1. splitting of the Si–Si bond of the SiGe model cluster Si(OH)₃-Si(SiH₃)₂GeH₃ in water with HF₂⁻ as the etching species, extra explicit waters: 3, etchant: 1 M, mechanism: associative: ωB97M-V/SMD//B3LYP-D4 (remark: this method missed its lab check) Gibbs free energy of the product complex relative to the separated reactants at 25 °C -99.6 kJ mol⁻¹
2. monoclinic HfO₂, C on the O site adjacent to W on the Hf site, charge -2, spin 1, on the O site with 4 Hf at a mean 2.20 Å, about C1 symmetry, nucleus: C with 1 W at 2.04 Å and 3 Hf at 2.10 to 2.17 Å, part of the defect, 2.04 Å from the atom with the most spin: DD-PBE0 on HSE06 geometries A_iso(¹³C) -11.2 MHz, anisotropic ¹³C HFC A_aniso (A∥ = A_iso + 2A_aniso) -1.72 MHz, net spin within the atom's Voronoi cell 0.087 electrons
3. β-PbF₂(111) slab, ligand transfer F* + SiHCl(CH3)2 → Cl* + SiHF(CH3)2, which hands Cl to a top Pb atom (originally bonded to 7 F), 1.35 nm^2 surface supercell: rev-vdW-DF2//r²SCAN+rVV10 (remark: not checked against measurements) energy of the most stable bound state found, relative to the separated reactants -0.82 eV
4. IrCl₃* + B* → IrCl₂* + BCl* on Ir(111) (21.3 B/nm² precoverage), cell cross-section 1.03 nm^2: rev-vdW-DF2 (remark: this method missed its lab check on clean surfaces' barriers; the surface itself rearranges; it may split as it lands; the saddle has no imaginary mode on a rigid slab; the layer rearranges into a higher form than its reference, and a lower one may exist; the search may have missed a lower arrangement of the layer; the barrier may be too low, as DFT didn't follow the whole path) ΔE‡ from the separately adsorbed reactants 0.38 eV
5. the aqueous cleavage of the Cd-S bond of Cd(OH)(H2O)2-SH (a cluster model of CdS) by HCl, 3 further explicit waters, etchant at 1 mol/L, its parts already together, a path on which the metal first binds the new group: ωB97M-V/C-PCM//B3LYP-D4 (remark: this method missed its lab check; includes the metal's uptake of water; the metal may hold too few waters) Gibbs energy change ΔG for forming the prereaction complex from the separated reactants at 25 °C -90.6 kJ mol⁻¹, ΔG of TS1 for Cd-Cl bond formation at 25 °C with respect to the separate reactants -88.1 kJ mol⁻¹, G(intermediate) − G(separated reactants) at 25 °C (bond intact, new non-aqua ligand on the metal) -101.4 kJ mol⁻¹, G(TS2) − G(separated reactants) for the Cd–S bond-breaking step at 25 °C -47.3 kJ mol⁻¹, Gibbs free energy of the product complex relative to the separated reactants at 25 °C -50.1 kJ mol⁻¹
6. N_O near the a-Al₂O₃/a-InGaZnO₄ interface, layer: amorphous Al₂O₃, distance from interface 2: 5.2 Å, bonded atoms: 3 Al: r2SCAN (remark: one site in one model; a metastable level in HSE06; the glass itself may hold the carrier; includes a wider rearrangement of the stack; not converged with the cell's size; the same calculation in HSE06 missed its lab check) trap energy E_T − E_V for the +2/+1 transition, with respect to the a-InGaZnO₄ valence band 1.22 eV, trap energy E_T − E_V for the +1/0 transition, with respect to the a-InGaZnO₄ valence band 1.12 eV
7. oxidative attack of aqueous H₂O₂, accompanied by the F⁻ ion, on the Si–Ge bond of the SiGe model cluster Si(GeH₃)₂(OH)-GeH₃, 3 additional explicit water molecules, 1 M preassociated etchant, stepwise oxidation: ωB97M-V/C-PCM//B3LYP-D4 (remark: this method missed its lab check; the change with temperature is unreliable; ωB97M-V's barriers for Ge and SiGe are far above those from measured etch rates) log₁₀(k_TST/s⁻¹) per bond (80 °C, [preassociated etchant] = 1 M) 1.6
8. hexafluorobutadiene adsorbed on bare TiN(111), ending in Ti, coverage 1.08 per nm², reacted: split into 5 × F (on Ti) and C4F (on Ti), 5 C-F bonds opened: r²SCAN+rVV10 (remark: this method missed its lab check; the slab's magnetism is unchecked; the slab's magnetism is probably much exaggerated; other products may be lower) reactive adsorption energy E_ads vs. gas-phase adsorbate (more negative = stronger binding) -20.58 eV
9. P substituting for Si near the interface between Si₄O₅N₂ and Si(001), at a depth of 1.0 Å in the Si from interface 1: TASK (remark: one site in one model; a metastable level in HSE06; the same calculation in HSE06 missed its lab check) ε(+1/0) − E_VBM, Si 0.99 eV, ε(0/-1) − E_VBM, Si 0.87 eV
10. Ge(100)-2×1 saturated with one SH and one H per dimer (SH groups aligned on one side of the row), band of the antisymmetric C-H stretch of CH3 bonded to N (the lower in wavenumber of 2 such; 9 modes per cell) at the reacting site after the step S-H* + Hf(NMe2)4 → S-Hf(NMe2)3* + HNMe2, supercell cross-section 1.3 nm²: rev-vdW-DF2 (remark: not checked against measurements; the product may have lower forms) absolute IR intensity A per cell (E-field perpendicular to the surface) 130 km/mol
11. w-AlN, Hf on the Al site adjacent to Zn on the Al site, charge -1, spin 1/2, about Cs symmetry, nucleus: Zn with 4 N at 2.00 to 2.05 Å, part of the defect, 3.05 Å from the atom with the most spin: DD-PBE0 on HSE06 geometries net spin within the atom's Voronoi cell 0.000 electrons
12. hydroxylated MgO(111), with 13.1 bridging OH per nm², Cl atom (in Cl3Ti; bonded to Ti; accepting an H bond from O; Cl-Ti 2.29 Å; one of 2 alike) of the adsorbed product of the step O-H* + TiCl4 → O-TiCl3* + HCl, coverage 1.09 per nm²: r²SCAN on r²SCAN+rVV10 geometries (remark: the product may have lower forms) ground-state q_Bader(Cl) -0.61 e, QTAIM charge of Cl in the presence of the core hole, including the hole's charge 0.07 e, change in adsorbate Bader electron population from the ground state to the core-hole state (overestimates electron transfer) 0.24
13. Cu(110) (clean surface), ordered monolayer of the thiol C4H10S (R-SH → RS* + ½ H2, R = butyl), surface density 5.58 molecules per nm², 1 in each cell: rev-vdW-DF2 (remark: this kind of calculation missed its lab check; without the metal adatoms that real thiolates bind; such changes were mostly too negative; a thicker slab binds a little more weakly) overlayer-induced change in work function ΔW -0.71 eV
14. amorphous Si2N2O with 1.7 NH2, 3.4 OH and 3.4 NH per nm², etch step (*NH)2(*O)Si(OH) + HF(g) + NH3(g) → (*NH)2SiF(OH) + *OH + NH3(g) (HF breaking the Si-O back bond, with NH3 as the proton's relay), at the Si that starts bonded to O at 1.62, O at 1.66, N at 1.70 and N at 1.73 Å, whose 1.66 Å bond breaks, 1.18 nm² cell: r²SCAN+rVV10 (remark: its edge-sharing tetrahedra may be unusually reactive; one patch of a glass that a learned potential made; one site of one small amorphous model; the surface is metastable, as it has a lower form) zero-point correction ΔE_ZPE to the energy of reaction from isolated reactants to isolated products 0.09 eV
15. the gas-phase protolysis Al(C2H5)(OH)2 + H2O → Al(OH)3 + C2H6: ωB97M-V//ωB97X-D3(BJ) (remark: this method missed its lab check on activation energies) ΔH‡ (298 K, singlet path, vs. separated reactants) -5.1 kJ mol⁻¹
16. vacancy-compensated Lu-doped Pca2₁ HfO₂, Lu on 6.25% of cation sites and vacancies on 1.56% of O sites, (001) layer under equibiaxial strain of -2%, one Hf₃₀Lu₂O₆₃ special quasi-random cell, domain-wall-free switching through Pbcm with oxygen displaced across the cation layers: r²SCAN+rVV10 volume per cation site (TS) 32.24 Å3, theoretical band gap E_g (at the transition state) 3.46 eV